| crystal | symmetry | case | method | remark | result |
|---|---|---|---|---|---|
| NiZnAl4 | I41/amd | - | DFT (LDA) | - | near-Fermi-level density of states (DOS, window half-width ≈ 0.4 eV) 0.303 states/eV per atom |
| Zr2Sn2S7Se | Pm | 2D slab, 2 layers | r2SCAN+D3(BJ) | doubtful | conduction band minimum below the vacuum level 6.2 eV |
| YbZnSn | P63mc | (10-10) surface, 11.9 Å film | DFT-HSE06 | - | workfunction 4.4 eV |
| Ca3Ag2 | P4/mbm | (100) surface, 4.0 Å film | DFT-r2SCAN | - | average nearest-neighbor distance ⟨d_NN⟩ 2.900 Å; z_max − z_min of the slab's atomic positions 3.075 Å; shortest interatomic distance d_min 2.672 Å |
| HgSb2 | I41/amd | (110) surface, 10.3 Å film | DFT-r2SCAN | - | workfunction 4.5 eV |
| Sc2IrAl | P4/mmm | neutral Al vacancy, 32-atom cell | DFT-PBEsol | - | near-Fermi-level density of states (DOS, window half-width ≈ 0.4 eV) 0.549 states/eV per atom |
| Cs4Mg2Cd2Sb3As | Fmm2 | - | PET-OMat-S (machine-learned potential) | - | compression modulus 16 GPa |
| Ru7Rh5 | P-6m2 | Rh-site Au (next to 9 Rh and 3 Ru), 20% Au | DFT-PBEsol | - | unit-cell edge length a 2.701 Å; c 26.00 Å; average distance from the dopant site to its 12 nearest neighbors 2.780 Å; lattice volume change on a per-atom basis 2.230 % |
| Ba2AgZn3 | Fmmm | - | DFT-HSE06 | - | near-Fermi-level density of states (DOS, window half-width ≈ 0.4 eV) 0.616 states/eV per atom |
| BaCu2P2 | P4/nmm | neutral interstitial H, 30-atom cell | DFT-HSE06 | - | near-Fermi-level density of states (DOS, window half-width ≈ 0.4 eV) 0.242 states/eV per atom |
| HfZrFe2Cu | Cc | - | OFR2 | doubtful: it includes the strain energy of another functional's geometry | E_form -0.1 eV/atom |
| PtPdTe3Se | - | 2D slab | vdW-DF-C09 | doubtful | workfunction 5.4 eV |